Computed values

Calculations on ZnSiN2 (space group I-42d) with BEEF-vdW yield a volume of 10.6 Å³/atom. Calculations on BN (space group Fmm2) (+2% biaxial strain in the (010) plane) with DD-PBE0 yield a calculated band gap of 5.12 eV. Measurements on unstrained BN (hexagonal, P63/mmc) find a band gap of 5.8 eV (298 K).